DFT results

compound  space group  method  result
Ba2AuAl4Si3  P-4m2  r²SCAN  imaginary part of the interband dielectric function at 3 eV 17; imaginary part of the interband dielectric function at 5 eV 6.5
Cs8Au5At  I-4  r²SCAN  zz component of the At electric-field-gradient tensor in its principal axis system 3.16 ×10²¹ V/m²; η_Q(At) 0.00